## single Hf adatom on uncoated NiAl(110)
transition-state theory on rev-vdW-DF2 with r²SCAN+rVV10's prefactor results
remark: the same calculation in r2SCAN+rVV10 missed its lab check on barriers
per-path rate constant for hopping in the direction with the second-lowest barrier at 25 °C: 0.014 s⁻¹
per-path rate constant for hopping in the direction with the second-lowest barrier at 100 °C: 10 s⁻¹
per-path rate constant for hopping in the direction with the second-lowest barrier at 250 °C: 19000 s⁻¹
per-path rate constant for hopping in the direction with the second-lowest barrier at 400 °C: 1.2e+06 s⁻¹

## single F atom adsorbed on Ru(10-10)
transition-state theory on PBEsol results
remark: the same calculation in r2SCAN+rVV10 missed its lab check on barriers
per-path rate constant for hopping in the direction with the second-lowest barrier at 25 °C: 200 s⁻¹
per-path rate constant for hopping in the direction with the second-lowest barrier at 100 °C: 27000 s⁻¹
per-path rate constant for hopping in the direction with the second-lowest barrier at 250 °C: 7.2e+06 s⁻¹
per-path rate constant for hopping in the direction with the second-lowest barrier at 400 °C: 1.6e+08 s⁻¹

## isolated Ag adatom on the fully condensed, siloxane-capped α-quartz SiO2(0001) surface
transition-state theory on rev-vdW-DF2 results
remark: the same calculation in r2SCAN+rVV10 missed its lab check on barriers; the search for paths was incomplete; the prefactor is assumed, and may be tenfold off; only a scale, as the barrier is under 3 kT
per-path rate constant for hopping in the direction with the second-lowest barrier at 25 °C: 1.9e+12 s⁻¹
per-path rate constant for hopping in the direction with the second-lowest barrier at 100 °C: 3e+12 s⁻¹
per-path rate constant for hopping in the direction with the second-lowest barrier at 250 °C: 5.5e+12 s⁻¹
per-path rate constant for hopping in the direction with the second-lowest barrier at 400 °C: 8.2e+12 s⁻¹

## a single Ti adatom on bare InP(110)
transition-state theory on PBEsol with r²SCAN+rVV10's prefactor results
remark: the same calculation in r2SCAN+rVV10 missed its lab check on barriers; the adatom is only metastable, as it can enter the surface; the adatom is metastable, as it's lower once it enters or rearranges the surface; it lies within the top layers, so is no ordinary adatom; assumes that the spin changes freely along the path
per-path rate constant for hopping in the direction with the second-lowest barrier at 25 °C: 4.5e-27 s⁻¹
per-path rate constant for hopping in the direction with the second-lowest barrier at 100 °C: 3.8e-19 s⁻¹
per-path rate constant for hopping in the direction with the second-lowest barrier at 250 °C: 4.2e-10 s⁻¹
per-path rate constant for hopping in the direction with the second-lowest barrier at 400 °C: 4.4e-05 s⁻¹

## one W adatom on strained Cu(110) (εxx = εyy = +1.5%)
transition-state theory on RPBE with r²SCAN+rVV10's prefactor results
remark: not checked against measurements; the adatom is metastable, as it's lower once it enters or rearranges the surface; functionals disagree on its spin
per-path rate constant for hopping in the direction with the second-lowest barrier at 25 °C: 1.2e-15 s⁻¹
per-path rate constant for hopping in the direction with the second-lowest barrier at 100 °C: 3.8e-10 s⁻¹
per-path rate constant for hopping in the direction with the second-lowest barrier at 250 °C: 0.00072 s⁻¹
per-path rate constant for hopping in the direction with the second-lowest barrier at 400 °C: 2.1 s⁻¹

## a single Cr adatom on W(100)
transition-state theory on r²SCAN+rVV10 results
remark: this method missed its lab check on barriers; functionals disagree on its spin; the slab's magnetism may be an artefact
per-path rate constant for hopping in the direction with the second-lowest barrier at 25 °C: 0.0072 s⁻¹
per-path rate constant for hopping in the direction with the second-lowest barrier at 100 °C: 7.2 s⁻¹
per-path rate constant for hopping in the direction with the second-lowest barrier at 250 °C: 19000 s⁻¹
per-path rate constant for hopping in the direction with the second-lowest barrier at 400 °C: 1.5e+06 s⁻¹

## single F adatom on uncoated RuO2(110)
transition-state theory on r²SCAN+rVV10 with rev-vdW-DF2's prefactor results
remark: this method missed its lab check on barriers; the slab's magnetism may be an artefact
per-path rate constant for hopping in the direction with the second-lowest barrier at 25 °C: 2.4e-38 s⁻¹
per-path rate constant for hopping in the direction with the second-lowest barrier at 100 °C: 2.9e-28 s⁻¹
per-path rate constant for hopping in the direction with the second-lowest barrier at 250 °C: 8.6e-17 s⁻¹
per-path rate constant for hopping in the direction with the second-lowest barrier at 400 °C: 2e-10 s⁻¹